Computed values

Within HSE06 on r2SCAN geometries, heavily doped SiGe (F-43m) with 3.12% substitution of Si by O ([O] = 7.3×10²⁰ cm⁻³) (non-SOC calculation, atomically ordered alloy, regular array of charge-neutral dopants, local symmetry 3m, undoped lattice constants from r2SCAN) (remark: not checked against measurements; another form is close in energy, and other methods may prefer it) is found to have a calculated ⟨E⟩ − E_v of the impurity band in the bandgap of 1.04 eV, a calculated in-gap impurity band minimum (energy above the VBM) of 0.58 eV, a calculated high-energy edge of the impurity band in the forbidden gap, measured from the top of the valence band of 1.19 eV, a filling fraction of the dopant-induced band in the gap of 0.0 %, a proportion of the impurity-induced gap states residing on oxygen of 5 % and an in-gap IB weight on the NN atoms of O of 44 %. Within CCSD(T)//ωB97X-D3(BJ), the gas-phase dissociative ionization e⁻ + BCl2(dmp) → BCl2⁺ + dmp + 2 e⁻ (dmp: 3-dimethylaminopropyl) (remark: not checked against measurements) is found to have a thermochemical onset at 0 K of 12.83 eV.